C15H13ClN4O2 (P-1); r²SCAN+rVV10; shortest H–O bond length: 0.98 angstrom; shortest H–N bond length: 1.02 angstrom; shortest C–H bond length: 1.08 angstrom; shortest C–N bond length: 1.16 angstrom; shortest C–O bond length: 1.24 angstrom; NN C–C separation: 1.38 angstrom